We ran r²SCAN+rVV10 on LaAgMgTe3 (#11) and found that its root-mean-square displacement of Ag along one axis at 298 K is 0.137 angstrom, its root-mean-square displacement of La along one axis at 298 K is 0.102 angstrom, its root-mean-square displacement of Mg along one axis at 298 K is 0.129 angstrom and its root-mean-square displacement of Te along one axis at 298 K is 0.107 angstrom.
When SrB2C2 (#140) is calculated with r2SCAN, the root-mean-square displacement of Sr along one axis at 298 K is 0.072 angstrom, the root-mean-square displacement of B along one axis at 298 K is 0.065 angstrom and the root-mean-square displacement of C along one axis at 298 K is 0.071 angstrom.
When CrAsTe (Pca21) is calculated with r2SCAN, the root-mean-square displacement of Cr along one axis at 298 K is 0.075 angstrom, the root-mean-square displacement of As along one axis at 298 K is 0.079 angstrom and the root-mean-square displacement of Te along one axis at 298 K is 0.075 angstrom.
We ran r²SCAN+rVV10 on cadmium telluride (CdTe) (#181) and found that its root-mean-square displacement of Cd along one axis at 298 K is 0.165 angstrom and its root-mean-square displacement of Te along one axis at 298 K is 0.126 angstrom.